DFT results

| crystal | symmetry | case | method | result |
|---|---|---|---|---|
| SnSi4C | Cm, #8 | neutral missing tin atom (v_Sn) (next to 4 Si), 36-atom supercell | DFT-PBEsol | density of states within about 0.4 eV of the Fermi level 0.224 states/eV per atom |
| ScCu9Al2 | C2/m, #12 | - | DFT (LDA) | density of states within about 0.4 eV of the Fermi level 0.462 states/eV per atom |
| Pd5S2 | C2/c, #15 | - | N12 | density of states within about 0.4 eV of the Fermi level 0.634 states/eV per atom |
| Ta2RuAl3 | P6_3/mmc, #194 | - | HISS | density of states within about 0.4 eV of the Fermi level 0.488 states/eV per atom |
| Hf4CoP | P4/mcc, #124 | - | hybrid DFT (HSE06) | density of states within about 0.4 eV of the Fermi level 0.644 states/eV per atom |
| In5N3P2 | Cm, #8 | lead-for-indium substitution (Pb_In) (site 3 of 5), 1/15 substitution | DFT (r2SCAN) | density of states within about 0.4 eV of the Fermi level 0.102 states/eV per atom |
| PtCu3Zn4 | Pmma, #51 | neutral zinc-on-platinum antisite defect (Zn_Pt), 32-atom supercell | r2SCAN+SOC | density of states within about 0.4 eV of the Fermi level 0.272 states/eV per atom |
| La2Pd3TiGe4 | P-4m2, #115 | neutral missing palladium atom (v_Pd) (4-fold site), 30-atom supercell | MS1 | density of states within about 0.4 eV of the Fermi level 0.496 states/eV per atom |
| MnPdAl2 | P4/mmm | - | DFT-PBEsol | density of states within about 0.4 eV of the Fermi level 0.490 states/eV per atom; spin polarisation near the Fermi level -38.48 %; largest spin moment on one atom 2.029 μB |
| CaZnAl | C2/m, #12 | - | BEEF-vdW | density of states within about 0.4 eV of the Fermi level 0.484 states/eV per atom |
| Fe4PdNi7 | P-1, #2 | neutral nickel-on-iron antisite defect (Ni_Fe) (next to 3 Fe, 8 Ni and 1 Pd), 24-atom supercell | r2SCAN+rVV10 | density of states within about 0.4 eV of the Fermi level 0.790 states/eV per atom; spin polarisation near the Fermi level -64.88 %; net spin moment of the cell 32.51 μB; largest spin moment on one atom 3.146 μB |
| HfMoN2 | P-6m2, #187 | vanadium-for-molybdenum substitution, dopant: V, 25% | DFT (r2SCAN) | density of states within about 0.4 eV of the Fermi level 0.415 states/eV per atom |
| Au6GeBi2 | P-3 | Mg substituting for Bi, 1 in 6 | WC | density of states within about 0.4 eV of the Fermi level 0.326 states/eV per atom |
| MnFeCo2Ni4 | P-4m2, #115 | copper-for-manganese substitution (Cu_Mn), 1/4 substitution | DFT-PBEsol | density of states within about 0.4 eV of the Fermi level 1.140 states/eV per atom; spin polarisation near the Fermi level -16.36 %; net spin moment of the cell 39.91 μB; largest spin moment on one atom 2.810 μB |
| Sr3ZrFe2O9 | P-3m1, #164 | neutral missing iron atom (v_Fe), 45-atom supercell | DFT (r2SCAN) | density of states within about 0.4 eV of the Fermi level 0.113 states/eV per atom; spin polarisation near the Fermi level 49.65 %; net spin moment of the cell 16 μB; largest spin moment on one atom 2.747 μB |
| GeSi2C2Sn | P6_3mc, #186 | neutral tin-on-silicon antisite defect (Sn_Si) (3-fold site), 36-atom supercell | DFT (LDA) | density of states within about 0.4 eV of the Fermi level 0.133 states/eV per atom |